- Li2SiF6 [P42/mnm]: r2SCAN effective mass of holes in the a–b plane 3.9 m0, m*h,∥c 5.5 m0
- PbSbO(PO₄) [P1̄]: r2SCAN effective hole mass 11° away from the [111̄] direction 0.89 m0, hole effective mass at 22° from the normal to the ac plane 1.5 m0, hole effective mass at 22 degrees from the direction perpendicular to the bc plane 4.7 m0
- PbZnIn₂O₆ [R3]: r2SCAN effective mass of holes in the a–b plane 3.4 m0, m*h,∥c 6.3 m0
- C₁₉H₂₀INO₃ [P1]: r2SCAN+rVV10 m*h,a 0.62 m0, hole effective mass at 13° from the normal to the ac plane 27 m0